According to r2SCAN+rVV10, C4H12F4O2S2Pb2 (P-1) (at 4.5 GPa) has a lattice constant a of 5.303 angstrom, a lattice parameter b of 7.180 angstrom, a lattice parameter c of 7.322 angstrom, a mass per unit volume of 4.353 g/cm3 and a ⟨d_NN⟩ of 1.398 angstrom.

Experiment gives Xe (Fm-3m) a = 6.35 Å (fcc). Experiment gives Xe (solid, Fm-3m) a density of 3.6 g/cm³. According to HSE06+D3, xenon (Fm-3m, #225) has a mass per unit volume of 3.032 g/cm3, a ⟨d_NN⟩ of 4.667 angstrom, a lattice constant a of 6.601 angstrom and a ⟨d⟩ from the Xe site to its 12 NNs of 4.667 angstrom.

According to GGA-PBEsol, ordered CdSe0.5Te0.5 (P-4m2, #115) (+1% uniaxial strain along [100]) has a min. optical phonon freq. at Γ (imag. as negative) of 37.26 cm⁻¹.

According to GGA-PBEsol, Cs2 Ir1 O6 Rb1 (Fm-3m, #225) (remark: doubtful) has a harmonic average of the effective mass of holes over crystal directions of 5.662 m0.